First-principles data

DFT-r2SCAN run on Cs3Sc(AsO4)2 (P-3m1, #164) finished: volume = 17.9 Å³/atom